DFT results

P2O3 [Pccn] / HSE03 / computed band gap: 3.0 eV
SnSeTe [No. 156], at p = 2 GPa / r2SCAN / computed band gap: 0.0 eV